DFT results

hexagonal CuIr$_2$B [P$\bar{6}$m2]
functional: r2SCAN
theoretical E<sub>g</sub>: 0.0 eV

Li<sub>3</sub>N [P6<sub>3</sub>/m, hexagonal]
functional: r2SCAN
theoretical E<sub>g</sub>: 0.0 eV
experiment: Li3N (P6/mmm): band gap = 2.2 eV (300 K)

Li<sub>4</sub>Ba<sub>3</sub>Cu<sub>2</sub>Ge<sub>2</sub>SiS<sub>12</sub> [C2, monoclinic]
functional: r2SCAN
theoretical E<sub>g</sub>: 2.2 eV

NaInS2 [R-3m]
functional: HSE06
theoretical E<sub>g</sub>: 2.8 eV
experiment: band gap = 2.3 eV

Zn<sub>8</sub>(NH<sub>2</sub>)<sub>3</sub>(OH)<sub>2</sub>F<sub>11</sub> [P1, triclinic]
functional: HSE06
theoretical E<sub>g</sub>: 4.9 eV

LaBiO<sub>3</sub> [Pnma, orthorhombic]
functional: HSE06
theoretical E<sub>g</sub>: 2.3 eV

CaCo<sub>3</sub>Ti<sub>4</sub>O<sub>12</sub> [Im-3, cubic]
functional: r2SCAN+U
theoretical E<sub>g</sub>: 2.0 eV

In<sub>2</sub>Ga<sub>4</sub>Si<sub>3</sub>O<sub>15</sub> [P2<sub>1</sub>/m, monoclinic]
functional: HSEsol
theoretical E<sub>g</sub>: 4.8 eV

Sr4AcAsSe4 [P4/nmm]
functional: HSE06
theoretical E<sub>g</sub>: 0.7 eV

LiSr7GdMg7O16 [Pm]
functional: r2SCAN
theoretical E<sub>g</sub>: 3.3 eV

MgWN<sub>2</sub> [P3<sub>1</sub>, trigonal]
functional: HSE06
theoretical E<sub>g</sub>: 2.0 eV

RbAgIn<sub>2</sub>O<sub>4</sub> [P-6m2, hexagonal]
functional: HSE06
theoretical E<sub>g</sub>: 2.2 eV

PbHf<sub>4</sub>Zr<sub>3</sub>O<sub>16</sub> [P1, triclinic]
functional: HSE06
theoretical E<sub>g</sub>: 3.8 eV

MgCd2ZnO4 [Imma]
functional: r2SCANh
theoretical E<sub>g</sub>: 1.8 eV

B<sub>2</sub>O<sub>3</sub> [P-6, hexagonal]
functional: r2SCANh
theoretical E<sub>g</sub>: 7.4 eV
experiment: B2O3 (α, hexagonal, P3121): band gap = 9.0 eV

Mg<sub>25</sub>Al<sub>2</sub>O<sub>28</sub> [R-3m, rhombohedral]
functional: r2SCAN
theoretical E<sub>g</sub>: 5.6 eV